Formula	Space group	Case	Theory	Result
monoclinic Cd2ORb2Se2	C2/m	-	r2SCAN meta-GGA	lattice constant a 13.21 Å; lattice constant b 4.299 Å; lattice constant c 7.855 Å
Cr3Ge	Pm-3n	Ni substituting for Ge, 1 in 8	r2SCAN meta-GGA	lattice constant a 4.536 Å; mean distance from the doped site to its 12 nearest neighbours 2.503 Å; change in volume per atom -0.706 %
monoclinic MoNi3Pt4	C2/m	Au substitutional on Ni (next to 4 Mo and 8 Pt), 1/12 substitution	r2SCAN meta-GGA	lattice constant a 5.443 Å; lattice constant b 5.449 Å; lattice constant c 7.975 Å; mean distance from the doped site to its 12 nearest neighbours 2.766 Å; change in volume per atom 1.731 %
cubic HfIrMnRh	F-43m	-	GGA-PBEsol	lattice constant a 6.262 Å
W2MoAl	Ama2	Fe substituting for Mo, 1 in 8	r2SCAN meta-GGA	lattice constant a 4.975 Å; lattice constant b 6.975 Å; lattice constant c 6.978 Å; mean distance from the doped site to its 14 nearest neighbours 2.861 Å; change in volume per atom -1.000 %
monoclinic Ag2Au5	C2/c	-	r2SCAN meta-GGA	lattice constant a 12.92 Å; lattice constant b 5.030 Å; lattice constant c 7.543 Å; density 16.28 g/cm³; mean distance to the nearest neighbour 2.884 Å; β of the conventional cell 92.11 °
Sr2Pt3ZnGe4	P-4m2	-	r2SCAN meta-GGA	lattice constant a 4.396 Å; lattice constant c 10.22 Å
tetragonal Li3O4U	I4/mmm	-	GGA-PBEsol	lattice constant a 4.442 Å; lattice constant c 8.377 Å